Calculated properties

With r2SCAN, we obtain for monoclinic Ca8Cu2Au (space group Cm) a number of electrons in occupied 3d states per Cu atom of 9.9, an occupied Cu 3d band centre relative to EF of -2.93 eV, a number of electrons in occupied 5d states per Au atom of 9.8 and an occupied Au 5d band centre relative to EF of -4.88 eV.